Computed values

compound & space group & system & theory & remark & result \\
\hline
In$_{4}$C$_{3}$ & R-3m, #166 & - & AM05 & - & N(E) within ~0.2 eV of E$_{F}$ 0.049 states/eV per atom \\
TiSiC2 & P3m1 & - & GGA-PBE & - & effective mass of electrons 0.92 m₀ \\
Mg2CdZnO4 & Pm & +0.8% biaxial strain in the (001) plane & HSE06@PBE & - & calculated direct band gap 2.756 eV \\
Cr$_{3}$Mn$_{3}$Zn$_{2}$C$_{2}$ & P4mm, #99 & - & r2SCAN+rVV10 & doubtful & average volume per atom 12 Å³/atom \\
Ti2TaAl3 & Pmmm & +3% biaxial strain in the (100) plane & SevenNet-0 (machine-learned potential) & - & elastic strain energy 9.758 meV atom⁻¹; mean in-plane stress σ$_{∥}$ (positive = tensile) 3.300 GPa \\
W2Se3S & - & sheet & r²SCAN & doubtful & VBM depth below vacuum 5.6 eV \\
TaW$_{2}$ & Fmmm, #69 & +1.5% uniaxial strain along [010], other dimensions held & GGA-PBEsol & - & N(E) within ~0.2 eV of E$_{F}$ 0.466 states/eV per atom; mean Fermi velocity ⟨v$_{F}$⟩ 7.410 10⁵ m/s \\
V$_{3}$InN$_{4}$ & Pm-3m, #221 & - & MACE-MPA-0 (machine-learned potential) & not the ground state & Voigt–Reuss–Hill shear modulus 63.07 GPa; E$_{Hill}$ 172.8 GPa; C$_{11}$ 310.6 GPa; C$_{12}$ 176.7 GPa; C$_{44}$ 60.58 GPa; VRH Poisson's ratio 0.370 \\